Calculations on a Ge-for-Si substitution (Ge(Si)) (next to 6 Co, 1 Fe and 6 Si) in FeCo3Si4 in R3, #146 (site fraction 1/16) with DFT (PBEsol) yield a N(E) within ~0.4 eV of EF of 0.616 states/eV per atom, a spin polarisation in the vicinity of the Fermi level of -21.04 % and a maximum spin magnetic moment on a single atom of 0.405 μ_B. Calculations on Ga7AlP4As4 in R3m, #160 with DFT (PBEsol) yield a formation enthalpy of -0.4 eV per atom. Calculations on the (001) surface of Ra2AuO3 in Immm (20.1 Å film) with DFT (r2SCAN) (remark: doubtful) yield a specific surface energy of 0.5 J m⁻². Calculations on Hf2Zr2GaSi in C2, #5 with hybrid DFT (HSE06) yield a calculated energy band gap of 0.0 eV.